First-principles data

Task: estimate the PBEsol result for Sb_4/SiO<sub>2</sub>(101) (α-cristobalite, 2.4 OSiMe3 nm⁻², 2.4 OH nm⁻²) (lowest-energy structure found, unreacted with the surface) (remark: the same calculation in r2SCAN+rVV10 missed its lab check; may include a change of the surface itself; includes a change of depth between the clusters).
Answer: E_2 + E_2 − E<sub>N</sub> (adsorbed clusters, N the total number of atoms) 3.43 eV